Calculations on hexagonal Ca2InN (P63/mmc) with r2SCAN+rVV10 yield a formation energy per atom of -0.80 eV atom⁻¹. With r2SCAN, we obtain for monoclinic CaPtH4 (C2/c) a formation energy per atom of -0.58 eV atom⁻¹. Calculations on nitratine (NaNO3) (R-3c) with r2SCAN yield a formation energy per atom of -1.01 eV atom⁻¹. Experiment gives it a formation enthalpy of -467.9 kJ/mol (298 K). With r2SCAN+U, we obtain for monoclinic Sr6Ni4Ga2O17 (C2) a formation energy per atom of -2.10 eV atom⁻¹. Calculations on orthorhombic NiAuSb2 (Pnnm) with r2SCAN yield a formation energy per atom of -0.05 eV atom⁻¹. With r2SCAN, we obtain for LaNi4Ag (F-43m) a formation energy per atom of -0.14 eV atom⁻¹. Calculations on Na4CO4 (P-1) with r2SCAN yield a formation energy per atom of -1.62 eV atom⁻¹. Calculations on trigonal LiMgInF6 (P312) with r2SCAN yield a formation energy per atom of -3.19 eV atom⁻¹. Calculations on hexagonal SrTaAsS (P63mc) with r2SCAN yield a formation energy per atom of -1.14 eV atom⁻¹. With r2SCAN+rVV10, we obtain for orthorhombic lanthanum monogermanide (Cmcm) (non-spin-polarized) a formation energy per atom of -0.94 eV atom⁻¹. Calculations on trigonal Y2Zr4C3N3 (P-3m1) with r2SCAN yield a formation energy per atom of -1.51 eV atom⁻¹. Calculations on Ba2LaPt2 (P-3m1) with LDA yield a formation energy per atom of -0.78 eV atom⁻¹. Calculations on hexagonal Sc2Ni (P-62m) with r2SCAN yield a formation energy per atom of -0.29 eV atom⁻¹. Calculations on AlB2-type TaB2 (P6/mmm) with r2SCAN yield a formation energy per atom of -0.68 eV atom⁻¹. As measured, it has a formation enthalpy of -50 kcal/mol (298 K). With r2SCAN+rVV10, we obtain for cubic Pd3H4 (Fm-3m) a formation energy per atom of 0.03 eV atom⁻¹. With r2SCAN, we obtain for monoclinic lithium metagermanate (C2/m) a formation energy per atom of -2.13 eV atom⁻¹. Calculations on Li2ZrI6 (R-3) with r2SCAN+rVV10 yield a formation energy per atom of -1.22 eV atom⁻¹. With r2SCAN+rVV10, we obtain for rhombohedral Li4TeI2 (R-3m) a formation energy per atom of -1.27 eV atom⁻¹. Calculations on cubic Ca4Al6O12Te (I-43m) with r2SCAN yield a formation energy per atom of -3.21 eV atom⁻¹. With r2SCAN, we obtain for tetragonal LaCoGe (P4/nmm) a formation energy per atom of -0.60 eV atom⁻¹. Calculations on tetragonal Cu2BeTe2 (P-4m2) with r2SCAN yield a formation energy per atom of -0.04 eV atom⁻¹. Calculations on cubic Hf4Ni2C (Fd-3m) with r2SCAN yield a formation energy per atom of -0.56 eV atom⁻¹. Calculations on orthorhombic Ca3ScGe4 (Pmm2) with r2SCAN yield a formation energy per atom of -0.72 eV atom⁻¹. Calculations on orthorhombic La4AsO4I (Cmmm) with r2SCAN+rVV10 yield a formation energy per atom of -3.16 eV atom⁻¹.